{"compound": "aqueous [HfCl4(H2O)2]", "system": "octahedral, singlet", "method": "B3LYP-D4/C-PCM with no outer waters", "shortest bond length from Hf to Cl [Å]": 2.414, "longest bond length from Hf to Cl [Å]": 2.443, "bond length from Hf to water [Å]": 2.252}
{"compound": "HfCl4(OH)2²⁻ ion in water solution", "system": "singlet state, octahedral geometry", "method": "B3LYP-D4/C-PCM with no outer waters", "shortest bond length from Hf to Cl [Å]": 2.549, "longest bond length from Hf to Cl [Å]": 2.581, "bond length from Hf to hydroxide [Å]": 2.013}